1. gas-phase dissociation SiH3(dmae)⁺ (rearranged) → SiH3 + dmae⁺ (rearranged), dmae: 2-dimethylaminoethoxo: ωB97M-V//ωB97X-D3(BJ) (remark: not checked against measurements) 0 K dissociation energy 1.97 eV
2. gas-phase dissociation Si(NMe2)(OMe)2⁻ → Si(OMe)2 + NMe2⁻: ωB97M-V//ωB97X-D3(BJ) (remark: not checked against measurements) 0 K dissociation energy 2.68 eV
3. VO₂⁻ formation by gas-phase elimination of atomic Br from VO₂Br⁻: ωB97M-V//ωB97X-D3(BJ) (remark: not checked against measurements; unsure, as CCSD(T) disagrees; the double hybrid and the other functionals disagree) 0 K dissociation energy 4.70 eV
4. gas-phase dissociation HfCl3(NEtMe)⁻ → HfCl2(NEtMe) + Cl⁻: ωB97M-V//ωB97X-D3(BJ) (remark: not checked against measurements) 0 K dissociation energy 2.36 eV